{"formula": "rhombohedral antimony telluride", "case": "Er incorporated on the Sb sublattice", "xc": "r2SCAN+rVV10", "net atomic charge of Er from Bader analysis, defect charge state 0 [e]": 1.73}